Simulation summary

Calculations on AlB3N3P (No. 25) (at 4.5 GPa) with PBE+D3(BJ) yield a unit-cell edge length a of 2.781 angstrom, a lattice parameter b of 5.990 angstrom, a c-axis length of 4.991 angstrom, a calculated density of 2.644 g/cm³, an average nearest-neighbor distance of 1.543 angstrom and a shortest N nearest-neighbour distance of 1.431 angstrom.
Calculations on Bi4AsTe4Cl (C2/m) (-1% biaxial strain in the (100) plane) with PBE+D3(BJ) yield a unit-cell edge length a of 19.93 angstrom, a lattice parameter b of 4.249 angstrom, a c-axis length of 7.380 angstrom, a calculated density of 7.796 g/cm³, an average nearest-neighbor distance of 3.025 angstrom and a shortest As nearest-neighbour distance of 3.013 angstrom.
Calculations on GePd2Si (No. 4) (+0.8% biaxial strain in the (001) plane) with GGA-PBEsol yield a unit-cell edge length a of 4.992 angstrom, a lattice parameter b of 4.743 angstrom, a c-axis length of 5.065 angstrom, a calculated density of 8.739 g/cm³, an average nearest-neighbor distance of 2.491 angstrom and a shortest Ge nearest-neighbour distance of 2.618 angstrom.
Calculations on O6RuSr2Ti (No. 123) with GGA-PBEsol yield a unit-cell edge length a of 3.884 angstrom, a c-axis length of 7.841 angstrom, a calculated density of 5.899 g/cm³, an average nearest-neighbor distance of 2.098 angstrom, a shortest O nearest-neighbour distance of 1.932 angstrom and a longest center-to-vertex distance in the O coordination polyhedron of 1.988 angstrom.
Calculations on MoNTi (No. 109) with GGA-PBE yield a unit-cell edge length a of 4.229 angstrom, a c-axis length of 8.187 angstrom, a calculated density of 7.159 g/cm³, an average nearest-neighbor distance of 2.056 angstrom, a shortest Ti nearest-neighbour distance of 2.047 angstrom and a longest center-to-vertex distance in the Ti coordination polyhedron of 2.115 angstrom.
With GGA-PBEsol, we obtain for Cu3Ru2 (No. 166) (-0.5% biaxial strain in the (0001) plane) a unit-cell edge length a of 2.613 angstrom, a c-axis length of 31.40 angstrom, a calculated density of 10.54 g/cm³, an average nearest-neighbor distance of 2.536 angstrom, a shortest Ru nearest-neighbour distance of 2.570 angstrom and a longest center-to-vertex distance in the Ru coordination polyhedron of 2.654 angstrom.
Calculations on ZrCuInBi (P4/nmm) (-2% biaxial strain in the (001) plane) with GGA-PBE yield a unit-cell edge length a of 4.089 angstrom, a c-axis length of 10.02 angstrom, a calculated density of 9.483 g/cm³, an average nearest-neighbor distance of 2.857 angstrom, a shortest Bi nearest-neighbour distance of 2.781 angstrom and a longest center-to-vertex distance in the Bi coordination polyhedron of 2.975 angstrom.
Calculations on ReSSe (P63mc) with PBE+D3(BJ) yield a unit-cell edge length a of 3.126 angstrom, a c-axis length of 12.60 angstrom, a calculated density of 9.260 g/cm³ and an average nearest-neighbor distance of 2.435 angstrom.